Computed values

rhombohedral Ag$_{2}$HfTeO$_{6}$ (R3, rhombohedral), hole carriers; r²SCAN+SOC (remark: The undoped crystal's own electrons and holes change the coefficient by 10 μV/K or more up to 10¹⁹ per cm³ at 900 K, and the second set's often at heavier doping and lower temperature too. Those values, of which some even have their sign reversed, hang on the gap, and on giving electrons and holes the same relaxation time. r2SCAN usually makes a gap too narrow. HSE06 gives these bands a gap of 2.31 eV); Seebeck coefficient at 300 K (doping 1e+18 per cm³) 781 μV/K; Seebeck coefficient at 300 K (doping 1e+19 per cm³) 583 μV/K; Seebeck coefficient at 300 K (doping 1e+20 per cm³) 385 μV/K; Seebeck coefficient at 300 K (doping 1e+21 per cm³) 191 μV/K